Simulation summary

Be_Ca in CaF2 (space group Fm-3m, no. 225) was studied in DFT (r2SCAN), where its shortest Be–F separation, defect charge 0 equals 1.57 Å, its Δr(Be) from the lattice site, q = 0 equals 1.03 Å, its shortest Be–F separation, defect charge -2 equals 1.56 Å and its Δr(Be) from the lattice site, q = -2 equals 1.25 Å.